Task: estimate the r2SCAN result for K6H2ClF3 in Cm.
Answer: shear modulus (Hill average) 13.12 GPa, Young's modulus (Hill average) 32.88 GPa, Poisson's ratio (Hill average) 0.253, longitudinal speed of sound in a polycrystal 4.371 km/s and transverse speed of sound in a polycrystal 2.513 km/s

Q: What does MACE-MPA-0 (machine-learned potential) give for BaMgCu5P2 in P4/mmm?
A: The shear modulus (Hill average) is 29.16 GPa, the Young's modulus (Hill average) is 76.51 GPa, the elastic constant C11 is 128.4 GPa, the elastic constant C12 is 18.63 GPa, the elastic constant C13 is 58.70 GPa and the elastic constant C33 is 82.17 GPa.

Experiment gives Fe (Im-3m) a shear modulus of 81.4 GPa (293 K) and a Young's modulus of 210 GPa (welded). Experiment gives Fe (α, Im-3m) a Poisson's ratio of 0.29 (298 K).
Task: estimate the PET-OMat-S (machine-learned potential) result for A15 Fe.
Answer: shear modulus (Hill average) 84.65 GPa, Young's modulus (Hill average) 204.4 GPa, elastic constant C11 308.8 GPa, elastic constant C12 20.08 GPa, elastic constant C44 58.31 GPa and Poisson's ratio (Hill average) 0.207

Task: estimate the SevenNet-0 (machine-learned potential) result for BaTa4C6 in P4/mmm (on the lattice of BaTa4O6).
Answer: shear modulus (Hill average) 65.39 GPa, Young's modulus (Hill average) 182.7 GPa, elastic constant C11 603.6 GPa, elastic constant C12 132.3 GPa, elastic constant C13 205.3 GPa and elastic constant C33 390.9 GPa

Q: What does PET-OMAD-S+D3(BJ) (machine-learned potential) give for ZnBi2Te in R3m (on the lattice of ZnSb2Te)?
A: The shear modulus (Hill average) is 11.91 GPa, the Young's modulus (Hill average) is 33.44 GPa, the elastic constant C11 is 70.66 GPa, the elastic constant C12 is 47.60 GPa, the elastic constant C13 is 47.29 GPa and the elastic constant C33 is 107.0 GPa.

Q: What does SevenNet-0 (machine-learned potential) give for FeAlGe in P4/nmm?
A: The shear modulus (Hill average) is 27.63 GPa, the Young's modulus (Hill average) is 76.85 GPa, the elastic constant C11 is 161.5 GPa, the elastic constant C12 is 80.91 GPa, the elastic constant C13 is 98.84 GPa and the elastic constant C33 is 180.4 GPa.

Task: estimate the MACE-MPA-0 (machine-learned potential) result for CaGa in Pnma.
Answer: shear modulus (Hill average) 20.57 GPa, Young's modulus (Hill average) 51.77 GPa, Poisson's ratio (Hill average) 0.259, longitudinal speed of sound in a polycrystal 4.312 km/s, transverse speed of sound in a polycrystal 2.460 km/s and elastic Debye temperature 271.9 K

Task: estimate the PET-OMat-S (machine-learned potential) result for Ca2Pt2Ga in Immm.
Answer: shear modulus (Hill average) 34.32 GPa, Young's modulus (Hill average) 90.16 GPa, Poisson's ratio (Hill average) 0.314, longitudinal speed of sound in a polycrystal 3.906 km/s, transverse speed of sound in a polycrystal 2.036 km/s and elastic Debye temperature 243.3 K

Task: estimate the MACE-MPA-0 (machine-learned potential) result for Fe2PtPdNi4 in Pmm2.
Answer: shear modulus (Hill average) 90.70 GPa, Young's modulus (Hill average) 236.3 GPa, Poisson's ratio (Hill average) 0.303, longitudinal speed of sound in a polycrystal 5.454 km/s, transverse speed of sound in a polycrystal 2.901 km/s and elastic Debye temperature 416.0 K

Q: What does MACE-MPA-0 (machine-learned potential) give for Ta5Cr2 in C2/m?
A: The shear modulus (Hill average) is 78.31 GPa, the Young's modulus (Hill average) is 211.1 GPa, the Poisson's ratio (Hill average) is 0.348, the longitudinal speed of sound in a polycrystal is 4.779 km/s, the transverse speed of sound in a polycrystal is 2.307 km/s and the elastic Debye temperature is 304.7 K.

Q: What does LDA give for AlYZn2 in Fm-3m (remark: doubtful: differences from other cells or methods may come from unequal k-meshes, smearings or other settings)?
A: The shear modulus (Hill average) is 21.16 GPa, the Young's modulus (Hill average) is 58.71 GPa, the elastic constant C11 is 118.3 GPa, the elastic constant C12 is 70.86 GPa and the elastic constant C44 is 19.60 GPa.

Q: What does PET-OMat-S (machine-learned potential) give for Fe4RhGa5 in P4/mmm?
A: The shear modulus (Hill average) is 65.12 GPa, the Young's modulus (Hill average) is 172.7 GPa, the elastic constant C11 is 215.6 GPa, the elastic constant C12 is 125.6 GPa, the elastic constant C13 is 144.5 GPa and the elastic constant C33 is 233.2 GPa.

Task: estimate the SevenNet-l3i5 (machine-learned potential) result for ordered LuAs0.5Sb0.5 in R-3m.
Answer: shear modulus (Hill average) 35.19 GPa, Young's modulus (Hill average) 90.78 GPa, elastic constant C11 112.3 GPa, elastic constant C12 41.26 GPa, elastic constant C13 58.43 GPa and elastic constant C33 108.1 GPa

Q: What does HSE12s give for Cu3Au-type PdCu3?
A: The shear modulus (Hill average) is 37.58 GPa, the Young's modulus (Hill average) is 102.8 GPa, the elastic constant C11 is 150.2 GPa, the elastic constant C12 is 119.5 GPa, the elastic constant C44 is 67.41 GPa and the Poisson's ratio (Hill average) is 0.368.

Task: estimate the PET-OMat-S (machine-learned potential) result for Cr2P2O7 in P2_1/c.
Answer: shear modulus (Hill average) 42.98 GPa, Young's modulus (Hill average) 109.5 GPa, Poisson's ratio (Hill average) 0.274, longitudinal speed of sound in a polycrystal 6.311 km/s, transverse speed of sound in a polycrystal 3.521 km/s and elastic Debye temperature 508.4 K

Task: estimate the r2SCAN result for BeCdSiO4 in I-4 (on the lattice of BeCdGeO4).
Answer: shear modulus (Hill average) 57.02 GPa, Young's modulus (Hill average) 142.6 GPa, elastic constant C11 191.8 GPa, elastic constant C12 65.08 GPa and elastic constant C13 67.49 GPa